Simulation summary

When the hafnium niobium tin selenide HfNbSn<sub>2</sub>Se<sub>8</sub> [Cm, no. 8] is calculated with PBE+D3(BJ), the ΔH<sub>f</sub> is -0.7 eV/atom. We ran DFT-LDA on InScNP [P3m1, no. 156] and found that its ΔH<sub>f</sub> is -0.9 eV/atom.